Computed values

H interstitial in amorphous InGaZnO4, realization no. 8 of the 168-atom cell by HISS (remark: a learned potential made the glass; not checked against measurements) -> charge transition level ε(+1/-1) below the CBM using the lowest-energy site of each charge state (-1 state restricted to the hydride) -0.58 eV, depth of the thermodynamic transition level ε(+1/-1) below the CBM, using the most stable site for each charge -0.43 eV
a-In-Ga-Zn-O (In:Ga:Zn = 2:1:3) containing an O_i defect, at a site where it rests at charge 0 as a peroxide ion, with O bonded to Zn at 2.14 Å, In at 2.27 Å, In at 2.34 Å, and O bonded to Zn at 2.06 Å, Zn at 2.07 Å, Ga at 2.23 Å by HSE06 (relaxed in HSE06) (remark: a learned potential made the glass; not checked against measurements, and a related check on crystals missed; the RPA puts such levels lower in energy; one site in one model; includes a lasting rearrangement of the glass) -> E_CBM - E(0/2-) 0.19 eV